initially bare TiN(100), then modified (N replaced by 2 O: 8.4 per nm²), recoil ejection of O from the surface, kick along the outward normal to the O atom, which has 2 O-Ti bonds to the surface and is outermost, 0.71 nm² cell at 0 K, one trajectory after a recoil of 11.01 eV / r2SCAN molecular dynamics / PE gain (t = 4.76 fs) 1.21 eV / PE gain (t = 10.06 fs) 3.93 eV / PE gain (t = 15.39 fs) 6.02 eV / PE gain (t = 23.5 fs) 7.58 eV / PE gain (t = 33.53 fs) 8.51 eV / PE gain (t = 43.43 fs) 9.09 eV
gas-phase cleavage of the parent ion RuH(PF₃)₄⁺ into the fragment ion Ru(PF₃)₄⁺ and atomic H / ωB97M-V//ωB97X-D3(BJ) (remark: not checked against measurements) / dissociation energy D_0 2.95 eV
oxygen vacancy in 3:2:1 amorphous In-Ga-Zn oxide (In:Ga:Zn cation ratio), avg. over sites / hybrid DFT (HSE06) (remark: a learned potential made the glass; not checked against measurements) / minimum one-hop energy barrier for vacancy migration, charge +2 0.63 eV
O vacancy near the interface of a SiO₂ layer on the polar faces of GaN, amorphous SiO₂ on GaN(0001) (Ga face), interface no. 1, 5.8 Å from the interface into the SiO₂, site with 2 Si nearest neighbours / HISS (remark: one site in one model; a metastable level in HSE06; includes a wider rearrangement of the stack; not converged with the cell's size; the same calculation in HSE06 missed its lab check) / E(+2/+1) − E_V, with E_V of GaN 3.71 eV / E(+1/0) − E_V, with E_V of GaN 1.83 eV
SiCl₂ adsorbed on the Mo(111) surface / detailed balance with unit sticking on r2SCAN+rVV10//rev-vdW-DF2 (remark: the same calculation in rev-vdW-DF2 missed its lab check on binding energies; some starts fell apart, so it may be short-lived) / lg(k_des/s⁻¹) at T = 200 °C -23.4 / lg(k_des/s⁻¹) at T = 300 °C -16.4 / lg(k_des/s⁻¹) at T = 400 °C -11.5
Ni₂Si [Pnma, no. 62], O bound to the Ni vacancy, symmetry-distinct Ni site of lowest energy, 2 O–Si and 2 O–Ni contacts / DFT (r2SCAN) (remark: rough, from a coarse k-mesh) / relaxation volume 4.0 Å³
gas-phase dissociative ionization e⁻ + SnCl2(SMe2) → SnCl(SMe2) + Cl⁺ + 2 e⁻ / PBE0-D3(BJ)//ωB97X-D3(BJ) (remark: not checked against measurements) / thermodynamic energy threshold E_thr at 0 K 16.98 eV
4H-SiC (P63mc) doped with indium to 1.0×10²¹ cm⁻³ (2.08% of the silicon sites), periodic neutral impurity centers of 3m symmetry, hexagonal site with a first shell of 4 C, pristine r2SCAN lattice vectors, non-SOC calculation / DFT (r2SCAN) (remark: not checked against measurements; another form is close in energy, and other methods may prefer it) / shift of the lowest VBM sublevel (doped − undoped) -0.357 eV / spectral weight w of the lowest-lying state split from the VB edge 19 % / dopant-induced energy shift of the second-lowest-lying state split from the valence-band edge 0.118 eV / spectral weight w of the second-lowest-lying state split from the VB edge 77 %
gas-phase dissociative ionization e⁻ + SnMe2(OH) → SnMe2 + OH⁺ + 2 e⁻ / r2SCAN-D4//ωB97X-D3(BJ) (remark: not checked against measurements) / thermodynamic energy threshold E_thr at 0 K 15.92 eV
amorphous ternary oxide containing indium and gallium in a mole ratio of 2 to 1, O atom (bonded to 2 In and 1 Ga; 3.44 Å from the defect) at an O vacancy (charge 0; the missing O was bonded to 1 In and 2 Ga; nearest metals In at 1.7 Å, Ga at 1.8 Å, Ga at 2.5 Å, Ga at 3.3 Å and In at 3.4 Å) / LAK on r2SCAN geometries (remark: such values missed their lab check; a learned potential made the glass; includes a lasting rearrangement of the glass) / nuclear quadrupole coupling constant C_Q of ¹⁷O 4.27 MHz
In(OSiH₃)(g) dissociating to In(g) and SiH₃O(g) / r2SCAN-D4//ωB97X-D3(BJ) (remark: not checked against measurements) / D_0 4.30 eV
surface reaction cyclo[CH(SiH)CHCHCHCH](ads) → cyclo[CH(Si)CHCHCHCH](ads) + H(ads) on PtSi(011) (Si termination, b < a < c setting) / RPBE//rev-vdW-DF2 (remark: not checked against measurements) / energy of reaction with all species adsorbed separately -0.36 eV
HF adsorbate on a bare silicon (100) substrate, p(2×2) buckled-dimer surface, intact molecule, surface coverage 0.85 nm^-2 / r2SCAN+rVV10 (remark: at best metastable, as a reacted form is lower in r2SCAN+rVV10) / shortest adsorbate–surface F–Si distance 2.28 Å / largest Δr(F–H) upon adsorption 0.036 Å
amorphous InGaZnO4 (cooled at 270 K/ps), Ga atom (bonded to 4 O; 3.59 Å from the defect) at interstitial H (charge -1; as H on metal; nearest metals Zn at 1.7 Å, In at 1.9 Å, Ga at 2.9 Å, In at 3.1 Å and Ga at 3.5 Å) / DFT (r2SCAN) (remark: such values missed their lab check; a learned potential made the glass; usually not the lowest form at this charge; includes a lasting rearrangement of the glass; the sign means little, as η is near 1) / ⁷¹Ga quadrupolar coupling constant C_Q -12.8 MHz / electric field gradient asymmetry parameter 0.98
gaseous GePhCl3⁺, doublet, cation of: trichloro(phenyl)germane / ωB97X-D3(BJ) / Ge–C interatomic distance (central atom to ligand) 1.959 Å / Ge–Cl interatomic distance (central atom to ligand) 2.104 Å / smallest angle between Ge–C and Ge–Cl bonds at the same Ge atom 107 ° / largest C–Ge–Cl bond angle 108 ° / minimum bond angle θ(Cl–Ge–Cl) 110 ° / largest ∠Cl–Ge–Cl 112 °
octafluorocyclobutane adsorbed on bare Pt(111), intact molecule, surface coverage 0.94 nm^-2 / r2SCAN+rVV10 (remark: this method missed its lab check) / binding energy to the surface (negative if bound) -0.48 eV